First-principles data

With WC, we obtain for NiZnTi₂O₆ in R3 a net magnetization of 0.20 Bohr magnetons per atom.
With DFT-PBEsol, we obtain for ScBiMn₂O₆ in R3 (+1.2% [0001] uniaxial strain) a mean transverse normal strain of -0.296 %.